First-principles data

Within LDA, ordered In0.25Ga0.25Al0.5As0.5Sb0.5 [No. 6] is found to have a compression modulus of 58 GPa. Within PBE, ZnSnO<sub>3</sub> [C2/m, No. 12] is found to have a compression modulus of 71 GPa. HfZr2N3 [Immm] was studied in PBE, where its compression modulus equals 255 GPa. Ga<sub>2</sub>Te<sub>2</sub>S [Cc, No. 9] was studied in PET-OMAD-S (machine-learned potential), where its compression modulus equals 25 GPa. Within LDA, ZnCdAl<sub>4</sub>O<sub>8</sub> [F-43m, No. 216] is found to have a compression modulus of 199 GPa. Sr<sub>3</sub>CuFe<sub>2</sub>O<sub>6</sub> [Pmmm, No. 47] was studied in CHGNet 0.3.0 (machine-learned potential), where its compression modulus equals 94 GPa. MgCu<sub>3</sub> [R-3m, No. 166] was studied in PET-OMAD-S (machine-learned potential), where its compression modulus equals 101 GPa. SnSiGeN<sub>4</sub> [Pm, No. 6] was studied in PBEsol, where its compression modulus equals 142 GPa. Within MACE-MPA-0 (machine-learned potential), CrTiHfN3 [Imm2] is found to have a compression modulus of 218 GPa. Nb3Au [Pm-3n] was studied in PBEsol, where its compression modulus equals 206 GPa. Within PBEsol, W4MoN5 [Amm2] is found to have a compression modulus of 399 GPa. Cu4SnN4 [P-43m] was studied in PBE, where its compression modulus equals 137 GPa. NbVC [P3m1, No. 156] was studied in PET-OMat-S (machine-learned potential), where its compression modulus equals 207 GPa. Within PET-OMat-S (machine-learned potential), Pd<sub>2</sub>Ni<sub>2</sub>AuIn<sub>5</sub> [Pm, No. 6] is found to have a compression modulus of 94 GPa. YSc<sub>2</sub>F<sub>9</sub> [P-3m1, No. 164] was studied in PET-MAD-S 1.6+D3(BJ) (machine-learned potential), where its compression modulus equals 90 GPa. MoW3O12 [Im-3m] was studied in CHGNet 0.3.0 (machine-learned potential), where its compression modulus equals 189 GPa. Within SevenNet-0 (machine-learned potential), HfZr<sub>3</sub>O<sub>8</sub> [P1, No. 1] is found to have a compression modulus of 163 GPa. Hf2S3Se [Cm] was studied in MACE-MPA-0+D3(BJ) (machine-learned potential), where its compression modulus equals 41 GPa. Within PET-OMat-S (machine-learned potential), Ba<sub>2</sub>HfZrO<sub>6</sub> [P4/mmm, No. 123] is found to have a compression modulus of 154 GPa. Ta<sub>3</sub>NbC<sub>4</sub> [Pm-3m, No. 221] was studied in PBE, where its compression modulus equals 320 GPa. Within PBE, Co<sub>3</sub>Fe [Pm-3m, No. 221] is found to have a compression modulus of 202 GPa. PdNi<sub>3</sub> [P2<sub>1</sub>/m, No. 11] was studied in SevenNet-l3i5 (machine-learned potential), where its compression modulus equals 183 GPa. Mg<sub>3</sub>Zn<sub>2</sub>CdS<sub>3</sub>Se<sub>3</sub> [P31m, No. 157] was studied in PBEsol, where its compression modulus equals 58 GPa. Within PET-MAD-S 1.6 (machine-learned potential), Cd<sub>4</sub>Zn<sub>3</sub>HgSe<sub>8</sub> [Cm, No. 8] is found to have a compression modulus of 52 GPa. Within MACE-MPA-0 (machine-learned potential), Cs4Si2As3P [Cm] is found to have a compression modulus of 23 GPa. CsKSnCl<sub>6</sub> [F-43m, No. 216] was studied in PET-MAD-S 1.6 (machine-learned potential), where its compression modulus equals 13 GPa. Cs<sub>8</sub>Mg<sub>4</sub>SbAs<sub>3</sub>I<sub>4</sub> [P1, No. 1] was studied in PET-OMAD-S (machine-learned potential), where its compression modulus equals 12 GPa. Co<sub>6</sub>Pd [C2/m, No. 12] was studied in MEAM (force field), where its compression modulus equals 227 GPa. Al<sub>3</sub>InO<sub>6</sub> [Pc, No. 7] was studied in SevenNet-0 (machine-learned potential), where its compression modulus equals 195 GPa. Within PET-OMAD-S+D3(BJ) (machine-learned potential), Sc<sub>5</sub>InN<sub>6</sub> [C2/m, No. 12] is found to have a compression modulus of 204 GPa. Within PET-MAD-S 1.6 (machine-learned potential), Tl2ClBr [R-3m] is found to have a compression modulus of 20 GPa. Within PET-OMAD-S (machine-learned potential), W<sub>4</sub>Mo<sub>3</sub> [I4/mmm, No. 139] is found to have a compression modulus of 282 GPa.